Calculated properties

[r2SCAN] Ga2Te5 (digallium pentatelluride) (space group I4/m): total magnetic moment per atom = 0.00 μB per atom
[HSEsol] KTlS2 (space group I-4m2): computed direct band gap = 1.81 eV, crystal density = 4.87 g/cm3, signed distance to the hull of all other phases (positive above) = 30 meV per atom
[r²SCAN+rVV10] LiBaBi (space group P4/nmm): V/N = 32.2 Å³/atom
[PBEsol] Ni2Al2Si (space group P3m1): formation energy per atom = -0.62 eV per atom
[r²SCAN+D4] BiBO3 (bismuth orthoborate) (space group R-3c): crystal density = 6.87 g/cm3
[r2SCAN] Nb5Co9Ga3Ge2 (space group I-4m2): total magnetic moment per atom = 0.47 μB per atom
[r²SCAN+U+rVV10] CaLaMnO4 (space group Aem2): formation energy per atom = -3.05 eV per atom
[r2SCAN] TlSbSe2 (space group R-3m): crystal density = 6.97 g/cm3, energy of cohesion = 2.81 eV per atom
[HSE06] Sr2LuTaO6 (space group R-3): total magnetic moment per atom = 0.00 μB per atom
[r²SCAN+rVV10] Cs5Cd2Tl11 (space group Amm2): crystal density = 7.76 g/cm3, signed distance to the hull of all other phases (positive above) = -23 meV per atom, energy of cohesion = 1.99 eV per atom, density of states at the Fermi energy = 0.25 per eV per atom
[r²SCAN+U] KTi2F7 (space group P4/m): max. atomic moment = 0.67 Bohr magnetons, magnetisation μ_0M = 0.00 T, energy change from FM to the most stable non-FM ordering = -15.9 meV per magnetic atom
[r2SCAN] Mg2V3N5 (space group P-1): formation energy per atom = -1.15 eV per atom
[r2SCAN] antiperovskite Sc3PbB: G = 72 GPa, E = 168 GPa
[PBE] CsFe2O3Cl (space group R3m): total magnetic moment per atom = 1.43 μB per atom
[PBE+U] CsMnCl4 (space group R-3): V/N = 33.2 Å³/atom
[r²SCAN+rVV10] RuMoF6 (space group R-3): V/N = 12.6 Å³/atom
[r2SCAN] Na2Mn2Si2O7 (space group C2): total magnetic moment per atom = 0.00 μB per atom
[PBE] Be(OH)2 (beryllium hydroxide) (space group P2_12_12_1): formation energy per atom = -1.72 eV per atom [experiment: formation enthalpy -216.5 kcal/mol (beta, 298 K)]
[r2SCAN] Fe2MnSn (space group Cmcm): crystal density = 8.13 g/cm3, signed distance to the hull of all other phases (positive above) = 69 meV per atom, energy of cohesion = 3.91 eV per atom, density of states at the Fermi energy = 0.76 per eV per atom
[r²SCAN+rVV10] BaMgAs2S5 (space group C2): V/N = 26.4 Å³/atom
[r²SCAN+rVV10] CsInTe3 (space group P2_1/c), species: H2O: energy release (−ΔE) on reactive uptake of H2O = 0.71 eV per molecule, H2O mass uptake (step 1) = 0.0 %
[PBE] La2NiMnO6 (lanthanum nickel manganite) (space group Fm-3m): crystal density = 6.98 g/cm3, signed distance to the hull of all other phases (positive above) = 41 meV per atom, energy of cohesion = 6.00 eV per atom
[PBE] BaMnNiAs2 (space group P4/nmm): crystal density = 6.22 g/cm3, signed distance to the hull of all other phases (positive above) = 5 meV per atom, energy of cohesion = 3.96 eV per atom, density of states at the Fermi energy = 0.47 per eV per atom
[rev-vdW-DF2] Cs2Ta3I6Cl3 (space group C2/m): formation energy per atom = -1.07 eV per atom